MoSSe, ultrathin sheet, both in-plane lattice constants changed by -1%
functional: GFN1-xTB (tight binding)
strain energy E_s: 2.019 meV/atom
mean in-plane 2D stress (positive = tensile): -1.044 N/m

Ba2SnTiO6 [No. 38], under biaxial strain of -1% in the (001) plane
functional: DFT-PBEsol
strain energy E_s: 2.968 meV/atom
direction-averaged in-plane stress σ_ip (positive for tension): -3.403 GPa

Ga3Se2S, sheet
functional: DFT-PBE
remark: doubtful
hole conductivity effective mass (directional harmonic mean): 2.569 m0

TaMo3S6Se2 [No. 6]
functional: PBE+D3(BJ)
theoretical bandgap: 0.00 eV

SnCdO2 [No. 99], keeping the SnZnO2 lattice
functional: PBE+D3(BJ)
hole conductivity effective mass (directional harmonic mean): 0.678 m0

PbZnSSe [No. 156]
functional: DFT (LDA)
ΔH_f: -0.48 eV atom⁻¹

In3GaP4 [No. 47]
functional: DFT-PBE
DOS within ~0.2 eV of E_F: 0.357 states/eV per atom

Ti3Co3GeSi2 [P-6]
functional: MACE-MPA-0 (machine-learned potential)
C44: 117.0 GPa
VRH Poisson's ratio: 0.322
longitudinal wave velocity of the polycrystalline aggregate: 6.765 km s⁻¹
transverse acoustic velocity v_T in polycrystalline form: 3.464 km s⁻¹
Debye temperature Θ_D from the average sound velocity: 488.4 K